At the DD-PBE0 on HSE06 geometries level, the Mg_{Al}–Ge_{Al} pair in alpha-aluminum oxide (charge +1, spin 1/2, about C1 symmetry, nucleus: O with 3 Al at 1.85 to 2.22 Å and 1 Mg at 2.01 Å, with the most spin) (remark: HSE06, which gave the structure, may spread the hole too far) shows a ¹⁷O isotropic hyperfine coupling constant of -46.2 MHz, a ¹⁷O dipolar hyperfine coupling T (A∥ = a_iso + 2T) of -116 MHz, an electric quadrupole interaction constant eQV_zz/h of O-17 of -13.8 MHz and a Voronoi spin population of the atom of 0.744 electrons.

According to HSE06 hybrid DFT, the Y_{Hf}–Ga_{Hf} pair in HZO (Pc) (polar orthorhombic phase, Hf and Zr in alternate (001) planes, charge -1, spin 1/2, about C1 symmetry, nucleus: O with 1 Ga at 1.95 Å, 1 Zr at 2.27 Å and 1 Y at 2.52 Å, with the most spin) (remark: a lower, rearranged state exists) has a ¹⁷O isotropic hyperfine coupling constant of -49.7 MHz, a ¹⁷O dipolar hyperfine coupling T (A∥ = a_iso + 2T) of -105 MHz, an electric quadrupole interaction constant eQV_zz/h of O-17 of -10.9 MHz, a nuclear quadrupole coupling asymmetry η of 0.61, a Voronoi spin population of the atom of 0.685 electrons and a PAW-sphere s spin population of the atom of 0.011 electrons.

According to r2SCAN on HSE06 geometries, Si on Hf's site next to Ti on Hf's site in monoclinic HfO2 (P21/c) (charge +1, spin 1/2, about C1 symmetry, nucleus: O with 3 Hf at 2.04 to 2.14 Å, 4.8 Å from the atom with the most spin) (remark: a lower, rearranged state exists; in a test radical the isotropic part was over 25% off the all-electron value) has a ¹⁷O isotropic hyperfine coupling constant of -6.93 MHz and a ¹⁷O dipolar hyperfine coupling T (A∥ = a_iso + 2T) of -5.67 MHz.

According to PBEsol on HSE06 geometries, Ir_{Zr} in monoclinic zirconium dioxide (P2_1/c) (charge +3, spin 2, about C1 symmetry, nucleus: O with 3 Zr at 2.17 to 2.24 Å, 2.92 Å from the atom with the most spin) (remark: not a gapped ground state in this method) has a ¹⁷O isotropic hyperfine coupling constant of -5.71 MHz, a ¹⁷O dipolar hyperfine coupling T (A∥ = a_iso + 2T) of -21.8 MHz, an electric quadrupole interaction constant eQV_zz/h of O-17 of -8.31 MHz and a Voronoi spin population of the atom of 0.585 electrons.

At the DD-PBE0 on HSE06 geometries level, the V_{Ga}–Ti_{Ga} pair in beta-gallium(III) oxide (charge +1, spin 1/2, on the Ga site with 4 O at a mean 1.84 Å and the Ga site with 4 O at a mean 1.84 Å, about C2 symmetry, nucleus: O with 2 Ga at 1.98 to 1.99 Å, with the most spin, mean of 2 alike) (remark: the ground state is unsure; may be spin-contaminated) shows a ¹⁷O isotropic hyperfine coupling constant of -45.7 MHz, a ¹⁷O dipolar hyperfine coupling T (A∥ = a_iso + 2T) of -136 MHz, an electric quadrupole interaction constant eQV_zz/h of O-17 of -15.0 MHz and a Voronoi spin population of the atom of 0.947 electrons.

According to PBEsol on HSE06 geometries, Ni on Ge's site in rutile GeO2 (P42/mnm) (charge -1, spin 1/2, about D2h symmetry, nucleus: O with 2 Ge at 1.85 to 1.88 Å and 1 Ni at 1.88 Å, 1.88 Å from the atom with the most spin, mean of 4 alike) has a ¹⁷O isotropic hyperfine coupling constant of -14.4 MHz, a ¹⁷O dipolar hyperfine coupling T (A∥ = a_iso + 2T) of -1.90 MHz, an electric quadrupole interaction constant eQV_zz/h of O-17 of 8.94 MHz and a Voronoi spin population of the atom of 0.004 electrons.

At the HSE06 hybrid DFT level, the P_{Si}–N_{O} pair in hafnium orthosilicate (I4_1/amd) (charge +1, spin 1/2, about Cs symmetry, nucleus: O with 1 P at 1.54 Å and 2 Hf at 2.21 to 2.36 Å, 2.66 Å from the atom with the most spin, mean of 2 alike) shows a ¹⁷O isotropic hyperfine coupling constant of -2.88 MHz, a ¹⁷O dipolar hyperfine coupling T (A∥ = a_iso + 2T) of -5.34 MHz, an electric quadrupole interaction constant eQV_zz/h of O-17 of -5.42 MHz, a nuclear quadrupole coupling asymmetry η of 0.42, a Voronoi spin population of the atom of 0.026 electrons and a PAW-sphere s spin population of the atom of 0.001 electrons.

According to r2SCAN on HSE06 geometries, Ga on Mg's site next to a vacancy of O in MgO (Fm-3m) (charge 0, spin 1/2, about C4v symmetry, nucleus: O with 5 Mg at 2.03 to 2.11 Å and 1 Ga at 2.23 Å, 2.23 Å from the atom with the most spin, mean of 4 alike) (remark: in a test radical the isotropic part was over 25% off the all-electron value) has a ¹⁷O isotropic hyperfine coupling constant of -52.3 MHz and a ¹⁷O dipolar hyperfine coupling T (A∥ = a_iso + 2T) of -6.16 MHz.

At the PBEsol on HSE06 geometries level, Os on Ti's site in tetragonal SrTiO3 (I4/mcm) (charge 0, spin 1, about C1 symmetry, nucleus: O with 1 Ti at 1.89 Å, 1 Os at 2.00 Å and 3 Sr at 2.74 to 2.80 Å, 2.0 Å from the atom with the most spin) (remark: some of the distortion may be the host's own) shows a ¹⁷O isotropic hyperfine coupling constant of 0.60 MHz, a ¹⁷O dipolar hyperfine coupling T (A∥ = a_iso + 2T) of -2.39 MHz, an electric quadrupole interaction constant eQV_zz/h of O-17 of -3.23 MHz and a Voronoi spin population of the atom of 0.049 electrons.

According to r2SCAN on HSE06 geometries, the H_{i}–Zr_{Y} pair in cubic yttria (Ia-3) (charge -1, spin 1/2, on the Y site with 6 O at a mean 2.28 Å, about C1 symmetry, nucleus: O with 4 Y at 2.24 to 2.31 Å, 4.08 Å from the atom with the most spin) (remark: in a test radical the isotropic part was over 25% off the all-electron value) has a ¹⁷O isotropic hyperfine coupling constant of -11.2 MHz and a ¹⁷O dipolar hyperfine coupling T (A∥ = a_iso + 2T) of -2.60 MHz.

At the r2SCAN on HSE06 geometries level, Y on Ti's site in rutile TiO2 (P42/mnm) (charge 0, spin 1/2, about C1 symmetry, nucleus: O with 3 Ti at 1.92 to 2.05 Å, 2.75 Å from the atom with the most spin) (remark: in a test radical the isotropic part was over 25% off the all-electron value) shows a ¹⁷O isotropic hyperfine coupling constant of -6.25 MHz and a ¹⁷O dipolar hyperfine coupling T (A∥ = a_iso + 2T) of -5.50 MHz.

According to r2SCAN on HSE06 geometries, the Zr_{Si}–Ge_{Si} pair in alpha-quartz silicon dioxide (charge -1, spin 1/2, about C1 symmetry, nucleus: O with 1 Si at 1.59 Å and 1 Ge at 1.83 Å, 1.83 Å from the atom with the most spin) (remark: a lower, rearranged state exists; in a test radical the isotropic part was over 25% off the all-electron value) has a ¹⁷O isotropic hyperfine coupling constant of -145 MHz and a ¹⁷O dipolar hyperfine coupling T (A∥ = a_iso + 2T) of -20.8 MHz.

At the PBEsol on HSE06 geometries level, the Zr_{La}–Al_{La} pair in hexagonal lanthana (charge 0, spin 1/2, about Cs symmetry, nucleus: O with 1 Zr at 2.05 Å and 3 La at 2.40 to 2.46 Å, 2.05 Å from the atom with the most spin, mean of 2 alike) (remark: this charge is never the stable one) shows a ¹⁷O isotropic hyperfine coupling constant of -1.05 MHz, a ¹⁷O dipolar hyperfine coupling T (A∥ = a_iso + 2T) of -3.77 MHz, an electric quadrupole interaction constant eQV_zz/h of O-17 of -0.54 MHz and a Voronoi spin population of the atom of 0.058 electrons.